Calculated properties

| Crystal | System | Theory | Remark | Result |
|---|---|---|---|---|
| amorphous Al2O3 with 7.2×10¹⁴ OH/cm² | reaction O-H* + ZnEt2 → O-ZnEt* + C2H6 (ZnEt2 = diethylzinc) at a full inhibitor layer of aniline (bound by aniline + OH* → C6H6N* + H2O; 4.5 per nm²), less one molecule per cell,, lateral cell area: 1.11 nm² | optB88-vdW//r2SCAN+rVV10 | not checked against measurements; crowded by its periodic images; one patch of a glass that a learned potential made; the slab has a lower form | activation barrier from the adsorbed state 0.98 eV |
| TiN(111) capped by 1 ML O in the next-layer N positions, with one in three O bearing H | reaction O-H* + Ru(PhEt)(Et-chd) → O-Ru(PhEt)(Et-chd·H)* (Ru(PhEt)(Et-chd) = (1-ethyl-1,4-cyclohexadiene)(ethylbenzene)ruthenium), 0.93 nm² periodic slab, gas held at 10 Pa | transition-state theory on rev-vdW-DF2//r2SCAN+rVV10 | this method missed its lab check on sticking probabilities; a higher saddle may lie on the way; crowded by its periodic images; with estimated vibrations | common logarithm of the forward reaction rate coefficient (per second, from the adsorbed state) at 250 °C -6.3 |
| bare ruthenium(0001) | H2O adsorbed on a full inhibitor layer of pivalic acid (bound by tBuCOOH → C5H9O2* + ½ H2; 3.8 per nm²), lateral cell area: 1.57 nm² | r2SCAN+rVV10 | - | Δμ_z of the cell on adsorption, with z along the outward normal and positive meaning positive end outward 0.14 e Å; work-function shift on adsorption -0.17 eV; vibrational zero-point term in the adsorption energy 0.12 eV; adsorption entropy from harmonic vibrational frequencies at 250 °C and 1 bar -157 J/(mol K) |
| amorphous HfO2 with 6.7×10¹⁴ OH/cm² | reaction O-H* + Hf(OiPr)4 → O-Hf(OiPr)3* + iPrOH (Hf(OiPr)4 = tetraisopropoxohafnium) at a full inhibitor layer of (dimethylamino)trimethylsilane (bound by SiMe3(NMe2) + H* → SiC3H9* + C2H7N; 2.5 per nm²), less one molecule per cell,, lateral cell area: 1.19 nm² | rev-vdW-DF2//r2SCAN+rVV10 | not checked against measurements; one patch of a glass that a learned potential made | apparent activation energy relative to the separated reactants -0.71 eV; activation barrier from the adsorbed state 0.33 eV; transition-state destabilization by the inhibitor (positive if raised), inhibited minus uninhibited surface at their respective best sites 1.41 eV; energy change of reaction from isolated reactants to adsorbed products -0.88 eV; E(separated products) − E(separated reactants) -0.60 eV |
| disordered RuO2 layer on Ru(0001), with 3.8 OH per nm² (a model of ruthenium's native oxide) | reaction [C6H6N]* + MoCl5 → Cl* + [C6H6N]MoCl4 at a full inhibitor layer of aniline (bound by aniline + OH* → C6H6N* + H2O; 3.8 per nm²), 1.57 nm² cell, gas at 10 Pa | transition-state theory on r2SCAN+rVV10 | not checked against measurements; a structure isn't fully relaxed; from a constrained structure, not a true saddle; one patch of a glass that a learned potential made; with estimated vibrations | log10 of the reaction probability per surface collision at 400 °C -6.7 |
| bare copper(111) | reaction Ru(EtCp)(dmpd) → C14H19Ru* + H* (by C-H scission; Ru(EtCp)(dmpd) = (2,4-dimethylpentadienyl)(ethylcyclopentadienyl)ruthenium) at a full inhibitor layer of butanethiol (bound by BuSH → C4H9S* + ½ H2; 6.1 per nm²), less one molecule per cell,, lateral cell area: 1.48 nm² | r2SCAN+rVV10 | not checked against measurements; a product has no bond to the surface, and might desorb | energy change of reaction from isolated reactants to adsorbed products 0.59 eV |
| methylated amorphous SiO2 as a model for SiOCH, with 2.8 Si–CH3 nm⁻² and 1.4 OH nm⁻² | reaction [C7H18NO2Si]* + Ru(tmm)(CO)3 → [C7H18NO2Si]Ru(tmm)(CO)2* + CO (Ru(tmm)(CO)3 = tricarbonyl(trimethylenemethane)ruthenium) at a full inhibitor layer of (3-aminopropyl)triethoxysilane (bound by APTES + H* → SiC7H18NO2* + C2H6O; 0.7 per nm²), lateral cell area: 1.45 nm² | HSE06-D3(BJ)//r2SCAN+rVV10 | not checked against measurements; one patch of a glass that a learned potential made; the slab may have a lower form | energy change of reaction from isolated reactants to adsorbed products 0.14 eV; E(separated products) − E(separated reactants) 0.34 eV |
| amorphous MoO3 with 4.1 OH per nm² (a model of molybdenum's native oxide) | inhibitor layer of bis(dimethylamino)dimethylsilane (bound by SiMe2(NMe2)2 + H* → SiC4H12N* + C2H7N), 1.46 nm² cell | optB88-vdW//r2SCAN+rVV10 | r2SCAN+rVV10 missed its lab check on layers' densities and losses; one patch of a glass that a learned potential made; this layer may not form | differential reaction energy per molecule between coverages of 0 and 0.7 nm⁻² -1.52 eV |
| bare molybdenum(110) | reaction C4H7O* + H2 → C4H8O + H* at a full inhibitor layer of butanoic acid (bound by nPrCOOH → C4H7O* + O* + ½ H2; 3.9 per nm²), 1.54 nm² periodic slab, gas held at 10 Pa | transition-state theory on r2SCAN+rVV10 | this method missed its lab check on layers' densities and losses; the loss may only thin the layer; the top comes before the co-reactant splits; with estimated vibrations | log10 of the site-normalised net rate (s⁻¹) at 150 °C, parallel reactions not considered -9.1; log10 of the site-normalised net rate (s⁻¹) at 250 °C, parallel reactions not considered -5.8; log10 of the site-normalised net rate (s⁻¹) at 350 °C, parallel reactions not considered -3.6; log10 of the site-normalised net rate (s⁻¹) at 450 °C, parallel reactions not considered -2.0 |
| bare cobalt(0001) | reaction Ru(EtCp)2 → C14H17Ru* + H* (by C-H scission; Ru(EtCp)2 = bis(ethylcyclopentadienyl)ruthenium) at a full inhibitor layer of butylphosphonic acid (bound by BuPO3H2 → PC4H10O3* + ½ H2; 5.4 per nm²), 1.47 nm² periodic slab, gas held at 10 Pa | transition-state theory on r2SCAN+rVV10 | not checked against measurements; a structure isn't fully relaxed; a surface atom is drawn up, over an unknown barrier; from a constrained structure, not a true saddle; the final products' energy is unknown; the inhibitors move aside, over an unknown barrier; with estimated vibrations | log10 of the site-normalised net rate (s⁻¹) at 150 °C, parallel reactions not considered -54.2; log10 of the site-normalised net rate (s⁻¹) at 250 °C, parallel reactions not considered -44.1; log10 of the site-normalised net rate (s⁻¹) at 350 °C, parallel reactions not considered -37.2 |
| w-CoO(0001) with a bridging OH density of 5.7 × 10¹⁴ cm⁻² (Co native oxide model) | reaction O-H* + Ru(tmm)(CO)3 → O-Ru(CO)3(tmm·H)* (Ru(tmm)(CO)3 = tricarbonyl(trimethylenemethane)ruthenium) at a full inhibitor layer of butylphosphonic acid (bound by BuPO3H2 → PC4H10O3* + H*; 2.8 per nm²), lateral cell area: 1.40 nm² | r2SCAN+rVV10 | a surface atom is drawn up, over an unknown barrier; an unconfirmed saddle; other bonds change too | d_TS(H–C), reacting atoms 2.89 Å; d_TS(Ru–O), reacting atoms 2.61 Å; d_TS(O–H), reacting atoms 0.97 Å; d_TS(Ru–C), reacting atoms 3.22 Å |
| bare β-Mo2N(001) | MoO2Cl2 adsorbed, 1.44 nm² periodic slab, gas held at 10 Pa | transition-state theory on optB88-vdW//r2SCAN+rVV10 | not checked against measurements; its electronic state is in doubt; r2SCAN+rVV10's magnetism here may be an artefact; the slab has a lower form | log10 θ_eq of the intact molecule at 250 °C, neglecting reactions 0.0 |
| amorphous InGaZnO4 with 6.9×10¹⁴ OH/cm² | (cyclopentadienyl)tris(dimethylamido)hafnium adsorbed, lateral cell area: 1.16 nm² | r2SCAN+rVV10 | one patch of a glass that a learned potential made; the slab has a lower form | nearest-neighbour distance from the molecule's Hf to surface O 2.13 Å; nearest-neighbour distance from the molecule's N to surface Ga 1.99 Å; nearest-neighbour distance from the molecule's N to surface H 1.66 Å; maximum Hf-N bond elongation upon adsorption 13 %; total Bader charge of the adsorbed molecule 0.17 e |
| bare W(110) | reaction Ta(NtBu)(NMe2)3 → C10H26N4Ta* + H* (by C-H scission; Ta(NtBu)(NMe2)3 = (tert-butylimido)tris(dimethylamido)tantalum) at a full inhibitor layer of aniline (bound by aniline → C6H6N* + ½ H2; 2.7 per nm²), less one molecule per cell,, 1.48 nm² cell, gas at 10 Pa | transition-state theory on rev-vdW-DF2//r2SCAN+rVV10 | not checked against measurements; its electronic state is in doubt; with estimated vibrations | k_B T² d ln k/dT for the reaction from the adsorbed state at 250 °C 0.46 eV; common logarithm of the forward reaction rate coefficient (per second, from the adsorbed state) at 250 °C 4.7 |
| amorphous Ta2O5 with 4.7 OH per nm² | H2O adsorbed on a full inhibitor layer of ethanol (bound by EtOH + OH* → C2H5O* + H2O; 4.7 per nm²), 1.27 nm² cell | r2SCAN+rVV10 | one patch of a glass that a learned potential made; the slab has a lower form | nearest-neighbour distance from the molecule's O to surface Ta 2.40 Å; nearest-neighbour distance from the molecule's H to surface O 1.98 Å; total Bader charge of the adsorbed molecule 0.03 e |
| Cl/NH-terminated β-Si3N4(0001) (6.0 Cl nm⁻², 6.0 NH nm⁻²) | (cyclopentadienyl)tris(dimethylamido)hafnium adsorbed, 1.50 nm² periodic slab, gas held at 10 Pa | transition-state theory on r2SCAN+rVV10 | not checked against measurements | log10 θ_eq of the intact molecule at 250 °C, neglecting reactions -9.8 |